First-principles data

When ZnSc$_2$O$_4$ (Fd-3m, no. 227) is calculated with DD-r2SCANH with spin-orbit coupling, the calculated E$_g$ is 5.97 eV.
When the (210) surface of TaMnCo4 (F-43m) is calculated with DFT-r2SCAN, the E$_{surf}$ is 2.78 J m-2.
When a (11-1) slab of Rb$_3$GaO$_3$ (C2/m, no. 12) is calculated with DFT-r2SCAN, the ionization potential (IP) is 2.97 eV.
We ran r2SCAN, without spin-orbit coupling, over all directions on HfW$_2$O$_8$ (C2/c, no. 15) and found that its electron band mass is 2.46 mₑ.